Simulation summary

1. monoclinic BiGe2SbTe5 in Cm: LDA (remark: doubtful: it includes the strain energy of another functional's geometry) mixing energy relative to Ge2Sb2Te5 and Ge2Bi2Te5 in the Cm structure 1.380 meV per atom